Computed values

GGA-PBEsol gives NbMo₂O₆ [P4₂/mnm, No. 136] (-3% biaxial strain parallel to (100)) a volume of 11 Å³/atom.